HSE06 on r2SCAN geometries run on Al-doped 4H-SiC (P6₃mc, 1.56% of C sites substituted, 7.6×10²⁰ cm⁻³), periodic array of neutral dopants, site beside 4 Si (hexagonal), at the undoped r2SCAN lattice, site symmetry 3m, no spin-orbit coupling (remark: not checked against measurements; another form is close in energy, and other methods may prefer it) finished: share of the conduction band edge on Al = 1.5 %, spin splitting of the conduction band edge (minority minus majority) = 0.009 eV